First-principles data

ωB97X-D3(BJ) predicts that gaseous Ti(SH)2⁻ (doublet, anion of: bis(sulfanyl)titanium) (remark: a ground state's spin is unsure) has a Hirshfeld partial charge on titanium of -0.20 e, a charge per SH group (Hirshfeld) of -0.40 e, a spin population (Hirshfeld) of the titanium atom of 1.02 and a Hirshfeld spin population on each sulfanyl ligand of -0.01. ωB97M-V//ωB97X-D3(BJ) predicts that gaseous AlH (name: aluminium monohydride) has a change in cation energy upon geometry optimization from the neutral structure of 0.00 eV. r2SCAN+rVV10 gives the reaction Si-O + H2O → Si-OH + H-O of one molecule with one Si-O bond in glassy CaMgSi₂O₆ (one scissile bond of 1.7 Å selected for a low-lying transition state, with 5 O around the target Si and 2 Si around the leaving O, whose other bond is at 126° to it) (remark: this method missed its lab check on reaction energies; a learned potential made the glass; other bonds change too; the search is unsure in glasses with a metal) a ΔE_rxn (vs. free molecule + empty glass, negative = favourable) of -0.89 eV. PBE0-D3(BJ)//ωB97X-D3(BJ) predicts that the reactant complex of the gas-phase reaction MoOF4 + Si(NH2)4 → Mo(NHSi(NH2)3)(OH)F4 (singlet; second reactant: a molecular model of an amino group; surface modeled: silicon nitride) (remark: not checked against measurements) has a H(298 K) − ΣH(free reactants, 298 K) of -66.7 kJ mol⁻¹. r2SCAN predicts that a Zn atom (neighbours O at 2.02, 2.03 and 2.12 Å; H at 1.66 Å; nearest metal Zn at 2.80 Å; 1.54 Å from the defect) at an O vacancy holding one H (charge +1; as H on metal; the missing O was bonded to 1 In and 2 Zn; nearest metals Zn at 1.5 Å, Zn at 1.6 Å, In at 2.5 Å, Ga at 2.9 Å and Zn at 3.4 Å) in low-density amorphous InGaZnO₄ (5.53 g/cm³) (remark: not checked against measurements; a learned potential made the glass; without the cell's charged background, about 0.2 eV higher per unit of positive charge; with the core hole its sign may differ) has a Zn 1s BE shift (initial state only) vs. mean Zn BE of the defect-free film of 0.70 eV and an initial-state zinc 1s core-electron binding energy minus that of the same atom without the defect of 0.47 eV. optB88-vdW//rev-vdW-DF2 gives CH₃C(C)C(CH₂)CH₃* → CH₃C(CH₂)C(C)CH₂* + H* on Ru(10-15) (remark: not checked against measurements) a reaction energy at infinite separation of the adsorbed species of -0.44 eV. CCSD(T)//ωB97X-D3(BJ) gives Ga–OH bond cleavage in gas-phase Ga(OH) (remark: not checked against measurements) a bond dissociation energy at 0 K of 4.71 eV. harmonic transition-state theory on rev-vdW-DF2 predicts that HCOOH* → HCOO* + H* on Mo(110) precovered with 2.7 CH₂CHCH₂/nm² (in-plane cell area 1.12 nm²) (remark: this method missed its lab check on clean surfaces' barriers; the barrier may be too high, as the path starts above the reactants' lowest state; any barrier to entering the layer is left out) has a log10(reaction probability per collision from the gas) at 300 °C, site blocking by the layer ignored of 0.0.